| Formula | Space group | System | Theory | Remark | Result |
|---|---|---|---|---|---|
| an extra Ru atom in amorphous silicon oxycarbide with 9% C and no H | - | mean over cells' lowest sites | PBEsol on r2SCAN geometries | not checked against measurements; the glass is a bond-switching model | acceptor ionization energy (-/0) 3.35 eV |
| otherwise hydrogen-covered silicon (110) surface | - | reaction SiH3* + H* → SiH2* + H2(g) (elimination from an adsorbed fragment; the group's H leaves with the other site's H) at two bonded surface atoms (Si-SiH3 and Si-H), surface cell area 1.25 nm² | HSE06-D3(BJ)//r2SCAN+rVV10 with a ωB97M-V cluster correction | not checked against measurements | activation barrier 3.04 eV |
| I_Si in NiSi(010) (Ni/Si-terminated, site depth 5.0 Å) | - | axis convention b < a < c | rev-vdW-DF2 | this method missed its lab check on pure metals | energy to replace one silicon atom with iodine, referred to gaseous HI less half a molecule of H₂ and to solid silicon 3.38 eV |
| amorphous SiO₂ with 4.1 OH per 100 Å² of surface | - | reaction O-[C3H9Si]* + WF6 → O-WF5* + [C3H9Si]F at a full inhibitor layer of (dimethylamino)trimethylsilane (bound by SiMe3(NMe2) + H* → SiC3H9* + C2H7N; 2.8 per nm²), 1.45 nm² periodic slab, gas held at 10 Pa | transition-state theory on r2SCAN+rVV10 | not checked against measurements; one patch of a glass that a learned potential made; the slab has a lower form; with estimated vibrations | log10(r_net / s⁻¹) per site at 250 °C, competing reactions neglected -12.6; log10(r_net / s⁻¹) per site at 400 °C, competing reactions neglected -10.0; log10(r_net / s⁻¹) per site at 550 °C, competing reactions neglected -8.4 |
| amorphous Si3N4 with 4.3 NH2 and 4.3 NH per nm² | - | reaction N-H* + Ru(EtCp)2 → N-Ru(EtCp)* + EtCpH (Ru(EtCp)2 = bis(ethylcyclopentadienyl)ruthenium) at a full inhibitor layer of dichlorodimethylsilane (bound by SiMe2Cl2 + H* → SiC2H6Cl* + HCl; 2.6 per nm²), 1.16 nm² cell, gas at 10 Pa | transition-state theory on rev-vdW-DF2//r2SCAN+rVV10 | not checked against measurements; a higher saddle may lie on the way; an unconfirmed saddle; its edge-sharing tetrahedra may be unusually reactive; one patch of a glass that a learned potential made; the separated products may be too high; the slab has a lower form; with estimated vibrations | log10(r_net / s⁻¹) per site at 150 °C, competing reactions neglected -41.4; log10(r_net / s⁻¹) per site at 250 °C, competing reactions neglected -33.7; log10(r_net / s⁻¹) per site at 350 °C, competing reactions neglected -28.5 |
| Li₂CuSn₂ | I4₁/amd, No. 141 | relaxed using the r2SCAN functional | HSE06 + Boltzmann transport with a constant mean free path | not checked against measurements | transverse orbital magnetoresistance Δρ/ρ at Bλ = 100 T nm (averaged over three axes) 2.2 %; transverse orbital magnetoresistance Δρ/ρ at Bλ = 1000 T nm (averaged over three axes) 48 %; longitudinal orbital MR ratio [ρ(B) − ρ(0)]/ρ(0) at Bℓ = 100 T nm, three-axis mean 0.92 %; longitudinal orbital MR ratio [ρ(B) − ρ(0)]/ρ(0) at Bℓ = 1000 T nm, three-axis mean 18 % |
| clean Si-Co-Si trilayer-terminated CoSi₂(111) | - | surface Co atom (bonded to 7 Si, and to S of the adsorbate; 0.7 Å below the adsorbate-free surface's top heavy atom) beside reacted COS (split into CO (on Co) and S (on Co and Si)), surface concentration Γ = 0.91 nm⁻² | PBEsol ΔSCF on r2SCAN+rVV10 geometries | its lab check passed, but had no case like this; its calibration, in a metal, may not carry over; other products may be lower | Co 2p3/2 binding energy (referenced to the Fermi level, calibrated to one measured line) 778.36 eV |
| L21 Ni₂NbSn | - | relaxed using the r2SCAN functional | r2SCAN + spin-orbit coupling | the lattice has imaginary phonons at 295 K in one or more functionals | average Fermi velocity 4.75 ×10⁵ m/s |
| an O vacancy with added H near the interface of amorphous SiO2 on amorphous InGaZnO4 | - | 6.3 Å into the amorphous InGaZnO4 from interface 2 | r²SCAN | one site in one model; shallow levels aren't counted; the passivant doesn't stay bonded at the defect | equilibrium charge state over the entire bandgap of amorphous InGaZnO₄ 3 e |
| TiBr₄ on a distorted clean cubic TaN(100) surface | - | not dissociated, surface concentration 0.65E14 cm-2 | vdW-DF2 | the thin slab distorts; the surface is metastable, as it has a lower form | min. d(Ti–Ta), adsorbate Ti to surface Ta 2.90 Å |
| m-zirconia | - | N_O, charge state +4, 3-fold coordinated O site, C1 symmetry | HSE06 at r2SCAN's lattice | - | average distance between the defect N atom and 2 neighboring O atoms 1.344 Å |
| gaseous Mo(O)H2 | - | name: dihydridooxomolybdenum | ωB97M-V//ωB97X-D3(BJ) | not checked against measurements; a ground state's spin is unsure | electron affinity (adiabatic) 1.41 eV; VDE (anion) 1.43 eV |
| CCHCHCHC* → CHCHC* + CHC* on Ru(0001) | - | - | harmonic transition-state theory on r2SCAN+rVV10//rev-vdW-DF2 | the same calculation in rev-vdW-DF2 missed its lab check on barriers | log10 of the rate constant of the forward reaction in s⁻¹ at 200 °C -4.3; log10 of the rate constant of the forward reaction in s⁻¹ at 300 °C -1.2; log10 of the rate constant of the forward reaction in s⁻¹ at 400 °C 0.9; log10 kb (s⁻¹ per site, unit coverages) at 300 °C 2.1 |
| gas-phase SO(OH) fragmentation yielding SO and OH | - | - | CCSD(T)//ωB97X-D3(BJ) | not checked against measurements | 0 K bond dissociation energy 2.83 eV |
| KNb₄O₅F | P4/mmm, No. 123 | relaxed using the r2SCAN functional | LAK + Boltzmann transport with a constant mean free path | not checked against measurements | transverse orbital magnetoresistance Δρ/ρ at Bλ = 100 T nm (averaged over three axes) 0.51 %; transverse orbital magnetoresistance Δρ/ρ at Bλ = 1000 T nm (averaged over three axes) 31 %; longitudinal orbital MR ratio [ρ(B) − ρ(0)]/ρ(0) at Bℓ = 100 T nm, three-axis mean 0.036 %; longitudinal orbital MR ratio [ρ(B) − ρ(0)]/ρ(0) at Bℓ = 1000 T nm, three-axis mean 0.83 % |
| diffusion of the Al self-interstitial along the Σ5 (310)[001] symmetric tilt grain boundary in θ-CuAl2 | - | - | GGA-PBEsol | not checked against measurements; the defect's lowest form includes an antisite, and might come apart | defect segregation energy with respect to bulk CuAl₂ (negative = bound) -0.98 eV |
| Yb-doped zinc-blende GaN (4.17% of cations replaced) | - | zero pressure, one Ga₄₆Yb₂N₄₈ SQS | r2SCAN+rVV10 | - | average volume per cation 23.03 Å³ |
| β-Sn (321) twin boundary | - | - | GGA-PBEsol | not checked against measurements; the work of separation may be too high; the cut leaves faces that lie above the crystal's plain ones; the boundary is a wide layer | interfacial work of separation 1.02 J m-2 |
| gaseous MoCl3(NCMe)⁺ | - | triplet, cation of: (acetonitrile)trichloromolybdenum | ωB97X-D3(BJ) | - | Mo Hirshfeld charge 0.76 e; net charge on each Cl atom from Hirshfeld population analysis -0.05 e; Hirshfeld charge on the acetonitrile ligand 0.39 e; net Hirshfeld spin population at the Mo site 1.51; unpaired spin population on each chlorine from Hirshfeld analysis 0.12; Hirshfeld spin population on the acetonitrile ligand 0.12 |
| the gas-phase dissociative ionization e⁻ + In(NH2)3 → In(NH2)2 + NH2⁺ + 2 e⁻ | - | - | r2SCAN-D4//ωB97X-D3(BJ) | not checked against measurements | 0 K thermochemical threshold energy 13.83 eV |
| second transition state in the aqueous cleavage of the Si-O bond of Si(CH3)(OH)2-OSiH3 (a cluster model of a low-k organosilicate) by HF with H3PO4 | - | 3 further explicit waters, etchant at 1 mol/L, its parts already together, associative path; at this point: H transfer | ωB97M-V/SMD//B3LYP-D4 | - | Si–O(leaving group) Wiberg bond index 0.41; central Si atomic charge (IAO) 1.83 e; IAO atomic charge on the departing O atom -0.92 e |
| RhF5 adsorbed on Si-terminated MnP-type RhSi(011) (axes b < a < c) | - | - | optB88-vdW//rev-vdW-DF2 | the same calculation in rev-vdW-DF2 missed its lab check | energy of adsorption (negative = exothermic) -6.97 eV; formation energy referenced to solid Rh and gas-phase HF and H₂ -0.70 eV |
| the aqueous cleavage of the Si-O bond of Si(OSiH3)3-OH (a cluster model of SiO2) by HCl | - | 3 further explicit waters, etchant at 1 mol/L, its parts already together, direct path with no adduct | ωB97M-V/SMD//B3LYP-D4 | this method missed its lab check | ΔG‡(25 °C, largest rise from reactants or any earlier minimum) 77.1 kJ mol⁻¹; decadic logarithm of the Eyring–Polanyi rate per bond in s⁻¹ at 25 °C with the pre-formed etchant complex at 1 mol dm⁻³ -0.7 |
| amorphous InGaZnO₄ | - | O atom (bonded to 1 In and 2 Ga; 2.25 Å from the defect) at interstitial H (charge +1; as a hydroxyl; nearest metals Ga at 2.4 Å, Ga at 2.5 Å, Zn at 2.7 Å, Ga at 3.0 Å and Ga at 3.1 Å) | r²SCAN | such values missed their lab check; a learned potential made the glass | nuclear quadrupole coupling constant C_Q of ¹⁷O 3.58 MHz; η (EFG) 0.26 |
| isolated system of one neutral sulfur atom and one neutral gallium atom | - | lowest state identified, atoms colliding head-on, vs. initial relative kinetic energy | scalar-relativistic ωB97M-V | not checked against measurements | minimum approach distance at an energy of 1000 eV 0.4952 Å; minimum approach distance at an energy of 3000 eV 0.3284 Å |
| bulk GaAs (F-43m) in which 1.56% of the arsenic sites are occupied by tellurium (impurity density 3.4×10²⁰ cm⁻³) | - | neutral dopants arranged periodically, fixed undoped r2SCAN cell, without spin-orbit interaction | r²SCAN | not checked against measurements | ratio of free-electron concentration to dopant concentration 1 |
| amorphous oxide of In and Zn in the atomic ratio 1:3 | - | Zn atom (bonded to 4 O; 3.84 Å from the defect) at interstitial H (charge -1; as H on metal; nearest metals Zn at 1.6 Å, Zn at 1.8 Å, In at 2.2 Å, Zn at 2.6 Å and Zn at 3.4 Å) | r²SCAN | such values missed their lab check; a learned potential made the glass; usually not the lowest form at this charge; includes a lasting rearrangement of the glass | ⁶⁷Zn NMR quadrupolar coupling parameter C_Q 12.0 MHz; η (EFG) 0.67 |
| electron-impact fragmentation of C₂F₃Br gas into a rearranged CFBrCF⁺ cation and the atomic anion F⁻ | - | parent molecule: bromotrifluoroethylene | CCSD(T)//ωB97X-D3(BJ) | not checked against measurements; a ground state's spin is unsure | 0 K thermochemical threshold energy 11.59 eV |
| amorphous Al₂O₃ with 7.2 OH per 100 Å² of surface | - | reaction O-H* + Mo(NtBu)2(NMe2)2 → O-Mo(NtBu)2(NMe2)* + HNMe2 (Mo(NtBu)2(NMe2)2 = bis(tert-butylimido)bis(dimethylamido)molybdenum) at a full inhibitor layer of acetylacetone (enol) (bound by Hacac + OH* → C5H7O2* + H2O; 3.6 per nm²), 1.11 nm² surface unit cell | rev-vdW-DF2//r2SCAN+rVV10 | not checked against measurements; a surface atom is drawn up, over an unknown barrier; an unconfirmed saddle; one patch of a glass that a learned potential made; the slab has a lower form | ETS − E(separated reactants) 0.92 eV; change in transition-state energy due to the inhibitor (inhibited − uninhibited, most favorable site on each) 1.81 eV |
| TiN(100) (clean surface) | - | hexamethyldisilazane adsorbed, 1.16 nm² surface unit cell | rev-vdW-DF2//r2SCAN+rVV10 | not checked against measurements | molecular adsorption energy (negative if bound) -0.77 eV |
| Ir(111), with a quarter layer of O in fcc hollows (2×2) | - | surface Ir atom (bonded to H and 9 Ir, and to P of the adsorbate; 1.1 Å below the adsorbate-free surface's top heavy atom) beside reacted PH3 (split into HP (on Ir and O), OH (with O from the slab, with no bond to the surface) and H (on Ir)), coverage 0.98 per nm² | r2SCAN on r2SCAN+rVV10 geometries | other products may be lower | Bader charge on Ir in the ground state -0.10 e; q_Bader(Ir) with the core hole (hole charge included) -0.25 e |
| gaseous SnH(OMe)⁻ | - | doublet, anion of: hydrido(methoxo)tin | ωB97X-D3(BJ) | - | ZPE 1.232 eV; lowest harmonic vibrational wavenumber 85 cm⁻¹; highest harmonic vibrational frequency 2968 cm⁻¹ |